DFT results

Task: estimate the HSE06 result for P at the Si position complexed with Hf at the Si position in beta-Si3N4 [P6_3/m, hexagonal] (ground-state structure at each charge state q) (remark: its two charges lie on unlike sites or axes; not checked against measurements).
Answer: defect level E(+1/-1) − Ev, hydrostatic strain with ΔV/V₀ = -1.5% 3.740 eV, defect level E(+1/-1) − Ev, hydrostatic strain with ΔV/V₀ = +1.5% 3.647 eV, thermodynamic transition level ε(+1/-1) relative to the valence band maximum under -2% biaxial strain in the (001) plane 3.842 eV, thermodynamic transition level ε(+1/-1) relative to the valence band maximum under +2% biaxial strain in the (001) plane 3.509 eV, Fermi level above EV at which the stable charge state changes between +1 and -1, for the lowest-energy defect orientation at -1% strain under uniaxial stress along [100] 3.678 eV and Fermi level above EV at which the stable charge state changes between +1 and -1, for the lowest-energy defect orientation at +1% strain under uniaxial stress along [100] 3.592 eV

Q: What does HSE06 give for Mg at the B position complexed with C at the B position in BN [F-43m, cubic] (ground-state structure at each charge state q) (remark: not checked against measurements)?
A: The defect level E(0/-2) − Ev, hydrostatic strain with ΔV/V₀ = -1.5% is 5.714 eV, the defect level E(0/-2) − Ev, hydrostatic strain with ΔV/V₀ = +1.5% is 5.505 eV, the Ev-referenced 0/-2 charge-state transition energy at +2% biaxial strain in the (001) plane, most favourable orientation is 5.182 eV, the Fermi level above EV at which the stable charge state changes between 0 and -2, for the lowest-energy defect orientation at -1% strain under uniaxial stress along [110] is 5.558 eV and the Fermi level above EV at which the stable charge state changes between 0 and -2, for the lowest-energy defect orientation at +1% strain under uniaxial stress along [110] is 5.477 eV.

Q: What does HSE06 give for La at the Hf position complexed with C at the O position in ordered Hf0.5Zr0.5O2 [Pc, monoclinic] (chemically ordered alloy, most stable configuration at every charge state) (remark: not checked against measurements)?
A: The defect level E(+1/-1) − Ev, hydrostatic strain with ΔV/V₀ = -1.5% is 3.225 eV, the defect level E(+1/-1) − Ev, hydrostatic strain with ΔV/V₀ = +1.5% is 3.232 eV, the thermodynamic transition level ε(+1/-1) relative to the valence band maximum under -2% biaxial strain in the (001) plane is 3.011 eV, the thermodynamic transition level ε(+1/-1) relative to the valence band maximum under +2% biaxial strain in the (001) plane is 3.454 eV, the ε(+1/-1) − E_VBM under [100] uniaxial stress at -1% strain is 3.142 eV and the ε(+1/-1) − E_VBM under [100] uniaxial stress at +1% strain is 3.308 eV.

Q: What does HSE06 give for Nb at the In position in zinc blende InP [F-43m, cubic] (ground-state structure at each charge state q)?
A: The defect level E(+2/+1) − Ev, hydrostatic strain with ΔV/V₀ = -1.5% is 0.225 eV, the defect level E(+2/+1) − Ev, hydrostatic strain with ΔV/V₀ = +1.5% is 0.268 eV, the Ev-referenced +2/+1 charge-state transition energy at -2% biaxial strain in the (001) plane, most favourable orientation is 0.124 eV, the Ev-referenced +2/+1 charge-state transition energy at +2% biaxial strain in the (001) plane, most favourable orientation is 0.136 eV, the Fermi level above EV at which the stable charge state changes between +2 and +1, for the lowest-energy defect orientation at -1% strain under uniaxial stress along [110] is 0.182 eV and the Fermi level above EV at which the stable charge state changes between +2 and +1, for the lowest-energy defect orientation at +1% strain under uniaxial stress along [110] is 0.218 eV.

Task: estimate the HSE06 result for La on Ca's site next to a vacancy of F in CaF2 [Fm-3m] (in its lowest form at each charge) (remark: the supercell may bias an open shell's anisotropy; not checked against measurements).
Answer: defect level E(0/-1) − Ev, hydrostatic strain with ΔV/V₀ = -1.5% 8.915 eV, defect level E(0/-1) − Ev, hydrostatic strain with ΔV/V₀ = +1.5% 8.824 eV, Ev-referenced 0/-1 charge-state transition energy at -2% biaxial strain in the (001) plane, most favourable orientation 8.875 eV, Ev-referenced 0/-1 charge-state transition energy at +2% biaxial strain in the (001) plane, most favourable orientation 8.653 eV, Fermi level above EV at which the stable charge state changes between 0 and -1, for the lowest-energy defect orientation at -1% strain under uniaxial stress along [110] 8.874 eV and Fermi level above EV at which the stable charge state changes between 0 and -1, for the lowest-energy defect orientation at +1% strain under uniaxial stress along [110] 8.846 eV

Q: What does HSE06 give for Zn at the Al position complexed with S at the N position in wurtzite AlN (ground-state structure at each charge state q) (remark: not checked against measurements)?
A: The defect level E(+1/0) − Ev, hydrostatic strain with ΔV/V₀ = -1.5% is 0.333 eV, the defect level E(+1/0) − Ev, hydrostatic strain with ΔV/V₀ = +1.5% is 0.348 eV, the thermodynamic transition level ε(+1/0) relative to the valence band maximum under -2% biaxial strain in the (001) plane is 0.358 eV, the thermodynamic transition level ε(+1/0) relative to the valence band maximum under +2% biaxial strain in the (001) plane is 0.294 eV, the Fermi level above EV at which the stable charge state changes between +1 and 0, for the lowest-energy defect orientation at -1% strain under uniaxial stress along [100] is 0.351 eV and the Fermi level above EV at which the stable charge state changes between +1 and 0, for the lowest-energy defect orientation at +1% strain under uniaxial stress along [100] is 0.334 eV.

Task: estimate the HSE06 result for Mg at the Al position complexed with Hf at the Al position in corundum (Al2O3) (ground-state structure at each charge state q) (remark: the supercell may bias an open shell's anisotropy; not checked against measurements).
Answer: defect level E(+1/0) − Ev, hydrostatic strain with ΔV/V₀ = -1.5% 0.355 eV, defect level E(+1/0) − Ev, hydrostatic strain with ΔV/V₀ = +1.5% 0.406 eV, thermodynamic transition level ε(+1/0) relative to the valence band maximum under -2% biaxial strain in the (001) plane 0.238 eV, thermodynamic transition level ε(+1/0) relative to the valence band maximum under +2% biaxial strain in the (001) plane 0.325 eV, Fermi level above EV at which the stable charge state changes between +1 and 0, for the lowest-energy defect orientation at -1% strain under uniaxial stress along [100] 0.356 eV and Fermi level above EV at which the stable charge state changes between +1 and 0, for the lowest-energy defect orientation at +1% strain under uniaxial stress along [100] 0.377 eV

Q: What does HSE06 give for Mg at the Si position complexed with Mg at the Si position in alpha-quartz SiO2 (ground-state structure at each charge state q) (remark: the supercell may bias an open shell's anisotropy; depends on the cell's size; not checked against measurements)?
A: The defect level E(0/-1) − Ev, hydrostatic strain with ΔV/V₀ = -1.5% is 2.980 eV, the defect level E(0/-1) − Ev, hydrostatic strain with ΔV/V₀ = +1.5% is 2.886 eV, the Fermi level above EV at which the stable charge state changes between 0 and -1, for the lowest-energy defect orientation at -1% strain under uniaxial stress along [100] is 3.044 eV and the Fermi level above EV at which the stable charge state changes between 0 and -1, for the lowest-energy defect orientation at +1% strain under uniaxial stress along [100] is 2.924 eV.

Task: estimate the HSE06 result for Hg at the Sn position in tetragonal rutile SnO2 (ground-state structure at each charge state q) (remark: the supercell may bias an open shell's anisotropy; not checked against measurements).
Answer: defect level E(+1/0) − Ev, hydrostatic strain with ΔV/V₀ = -1.5% 0.650 eV, defect level E(+1/0) − Ev, hydrostatic strain with ΔV/V₀ = +1.5% 0.519 eV, thermodynamic transition level ε(+1/0) relative to the valence band maximum under -2% biaxial strain in the (001) plane 0.776 eV, thermodynamic transition level ε(+1/0) relative to the valence band maximum under +2% biaxial strain in the (001) plane 0.439 eV, ε(+1/0) − E_VBM under [100] uniaxial stress at -1% strain 0.603 eV and ε(+1/0) − E_VBM under [100] uniaxial stress at +1% strain 0.566 eV

Task: estimate the HSE06 result for Ti at the Zn position in zinc blende ZnSe [F-43m, cubic] (ground-state structure at each charge state q) (remark: not checked against measurements).
Answer: defect level E(+1/0) − Ev, hydrostatic strain with ΔV/V₀ = -1.5% 1.371 eV, defect level E(+1/0) − Ev, hydrostatic strain with ΔV/V₀ = +1.5% 1.377 eV, Ev-referenced +1/0 charge-state transition energy at -2% biaxial strain in the (001) plane, most favourable orientation 1.336 eV, Ev-referenced +1/0 charge-state transition energy at +2% biaxial strain in the (001) plane, most favourable orientation 1.295 eV, Fermi level above EV at which the stable charge state changes between +1 and 0, for the lowest-energy defect orientation at -1% strain under uniaxial stress along [110] 1.335 eV and Fermi level above EV at which the stable charge state changes between +1 and 0, for the lowest-energy defect orientation at +1% strain under uniaxial stress along [110] 1.353 eV

Q: What does HSE06 give for vanadium at the Si position complexed with B at the C position in 4H-SiC (ground-state structure at each charge state q) (remark: the pair may not be bound; not checked against measurements)?
A: The defect level E(-1/-2) − Ev, hydrostatic strain with ΔV/V₀ = -1.5% is 2.947 eV, the defect level E(-1/-2) − Ev, hydrostatic strain with ΔV/V₀ = +1.5% is 2.834 eV, the thermodynamic transition level ε(-1/-2) relative to the valence band maximum under -2% biaxial strain in the (001) plane is 2.966 eV, the thermodynamic transition level ε(-1/-2) relative to the valence band maximum under +2% biaxial strain in the (001) plane is 2.642 eV, the Fermi level above EV at which the stable charge state changes between -1 and -2, for the lowest-energy defect orientation at -1% strain under uniaxial stress along [100] is 2.864 eV and the Fermi level above EV at which the stable charge state changes between -1 and -2, for the lowest-energy defect orientation at +1% strain under uniaxial stress along [100] is 2.829 eV.

Q: What does HSE06 give for Hf on Y's site next to Si on Y's site in cubic Y2O3 [Ia-3] (in its lowest form at each charge) (remark: the supercell may bias an open shell's anisotropy; its two charges lie on unlike sites or axes; not checked against measurements)?
A: The defect level E(0/-1) − Ev, hydrostatic strain with ΔV/V₀ = -1.5% is 5.230 eV, the defect level E(0/-1) − Ev, hydrostatic strain with ΔV/V₀ = +1.5% is 4.984 eV, the Ev-referenced 0/-1 charge-state transition energy at -2% biaxial strain in the (001) plane, most favourable orientation is 5.178 eV, the Ev-referenced 0/-1 charge-state transition energy at +2% biaxial strain in the (001) plane, most favourable orientation is 4.868 eV, the Fermi level above EV at which the stable charge state changes between 0 and -1, for the lowest-energy defect orientation at -1% strain under uniaxial stress along [110] is 5.133 eV and the Fermi level above EV at which the stable charge state changes between 0 and -1, for the lowest-energy defect orientation at +1% strain under uniaxial stress along [110] is 5.100 eV.